We ran DFT (PBEsol) on hexagonal Hf2ScN (space group P6_3/mmc, hexagonal) (-1.5% biaxial strain parallel to (10-10)) and found that its mean atomic volume is 16.8 Å^3/atom.
We ran DFT-LDA on trigonal In2Al4As3P3 (space group P3m1, trigonal) and found that its hole eff. mass (directional harmonic avg.) is 0.229 m_e.
When orthorhombic Pt3BiSb2 (space group Cmcm, orthorhombic) is calculated with MACE-MPA-0 (machine-learned potential), the ΔHf is -0.40 eV/atom.
We ran r2SCAN+rVV10 on SbBSe (space group R-3m) and found that its theoretical density is 6.136 g/cc, its ⟨dNN⟩ is 2.472 Å, its cell parameter a is 3.478 Å, its cell length c is 32.79 Å and its mean bond length between the Sb site and its 9 nearest neighbours is 2.842 Å.
When YGaBr6 (space group Fm-3m) is calculated with SevenNet-l3i5 (machine-learned potential), the ΔHf is -1.26 eV/atom.
When tetragonal Lu5CSe4 (space group I4/m, tetragonal) is calculated with r2SCAN meta-GGA, the ΔHf is -1.66 eV/atom.
We ran DFT-LDA on tetragonal MoB (space group I4_1/amd, tetragonal) (at 4 GPa) and found that its theoretical electronic band gap is 0.00 eV. Measurements on MoB (α, I41/amd) at ambient pressure find a band gap of 0 eV (metallic, no gap).
When orthorhombic CO (space group Pnma, orthorhombic) (at 2 GPa) is calculated with mBJ (remark: doubtful), the hole eff. mass (directional harmonic avg.) is 5.573 m_e.
When C6H6Br2N2O (space group P-1) is calculated with HSE06+D3, the theoretical density is 2.227 g/cc, the ⟨dNN⟩ is 1.266 Å, the cell parameter a is 7.533 Å, the length of lattice vector b is 7.701 Å, the cell length c is 7.770 Å and the d_avg (Br site to first-shell neighbours) is 2.318 Å.
When Ti5Co4Al (space group P4/mmm) (-1% biaxial strain in the (110) plane) is calculated with EAM (force field) (remark: doubtful: it relaxed to a cell whose proportions differ from the given one's by over 8%), the strain energy is 1.584 meV per atom and the avg. in-plane stress (+ = tension) is -1.755 GPa.
We ran OFR2 on tetragonal Bi2FeAlO6 (space group P4/mmm, tetragonal) (remark: doubtful: it includes the strain energy of another functional's geometry) and found that its ΔHf is -1.60 eV/atom.
We ran PET-OMat-S (machine-learned potential) on rhombohedral PdNi5Te6Se2 (space group R3m, rhombohedral) (at 1 GPa) and found that its mean atomic volume is 21.2 Å^3/atom.
When trigonal Ti9Zn3CN2 (space group P-3m1, trigonal) is calculated with HSE06 hybrid DFT, the mean atomic volume is 13.7 Å^3/atom.
When trigonal Nb4Ga2BC (space group P312, trigonal) is calculated with OFR2, the DOS near EF (about ±0.4 eV) is 0.375 states/eV per atom.
When trigonal RbMnVF6 (space group P312, trigonal) (in the unit cell of KMnVF6) is calculated with r2SCAN meta-GGA, the net magnetic moment μ is 0.78 μ_B/atom.
We ran GAM on Cs2InF5 (space group P4/mmm) (+0.75% biaxial strain in the (001) plane) and found that its strain energy is 0.089 meV per atom and its avg. in-plane stress (+ = tension) is 0.229 GPa.